{"compound": "CaMnCl4", "space_group": "P2/m, #10", "system": "nanosheet, 2 monolayers", "method": "r2SCAN", "calculated bandgap [eV]": 3.31}
{"compound": "Pb3SeTe2", "space_group": "Pmmn", "system": "(010) surface, 12.7 Å film", "method": "HSE12", "calculated bandgap [eV]": 1.62}
{"compound": "PbZrF6", "space_group": "Cmme", "system": "(110) surface, 12.5 Å film", "method": "PBEsol", "calculated bandgap [eV]": 5.20}
{"compound": "MnAu3", "system": "(100) film, about 8 Å thick", "method": "HSE06", "calculated bandgap [eV]": 0.00}
{"compound": "SrAu2Ga2Sn", "space_group": "P-3m1, #164", "method": "HSE06", "calculated bandgap [eV]": 0.00}
{"compound": "Ga2Al3BSb4As2", "space_group": "Cm, #8", "method": "PBEsol", "calculated bandgap [eV]": 0.17}
{"compound": "Sc4AsPSb2", "space_group": "P4/mmm, #123", "method": "PBEsol", "calculated bandgap [eV]": 0.00}
{"compound": "cesium calcium iodide", "space_group": "R-3c, #167", "method": "HSE06", "calculated bandgap [eV]": 4.89}